First-principles data

Ba2AuScO4 (P4/mmm) by DFT-r2SCAN => Ba RMS displacement per axis at 0 K 0.037 Å, Au RMS displacement per axis at 0 K 0.035 Å, Sc RMS displacement per axis at 0 K 0.040 Å, O RMS displacement per axis at 0 K 0.064 Å
Cs3Bi2 (C2/c) by r2SCAN+rVV10 => Cs RMS displacement per axis at 0 K 0.055 Å, Bi RMS displacement per axis at 0 K 0.046 Å
Sr3Lu4O9 (R3) by DFT-r2SCAN => Sr RMS displacement per axis at 0 K 0.041 Å, Lu RMS displacement per axis at 0 K 0.029 Å, O RMS displacement per axis at 0 K 0.059 Å
Sr7CaRh2O12 (R32) by DFT-r2SCAN => Sr RMS displacement per axis at 0 K 0.039 Å, Ca RMS displacement per axis at 0 K 0.045 Å, Rh RMS displacement per axis at 0 K 0.030 Å, O RMS displacement per axis at 0 K 0.058 Å
ordered In0.75Al0.25P (P-43m) by DFT-r2SCAN => In RMS displacement per axis at 0 K 0.040 Å, Al RMS displacement per axis at 0 K 0.052 Å, P RMS displacement per axis at 0 K 0.049 Å
Bi3Al5S12 (Ia-3d) by DFT-r2SCAN => Bi RMS displacement per axis at 0 K 0.042 Å, Al RMS displacement per axis at 0 K 0.052 Å, S RMS displacement per axis at 0 K 0.052 Å
MgCuAs (P4/nmm) by DFT-r2SCAN => Mg RMS displacement per axis at 0 K 0.062 Å, Cu RMS displacement per axis at 0 K 0.054 Å, As RMS displacement per axis at 0 K 0.042 Å
K3Y2ScS6 (C2/m) by r2SCAN+rVV10 => K RMS displacement per axis at 0 K 0.059 Å, Y RMS displacement per axis at 0 K 0.040 Å, Sc RMS displacement per axis at 0 K 0.047 Å, S RMS displacement per axis at 0 K 0.052 Å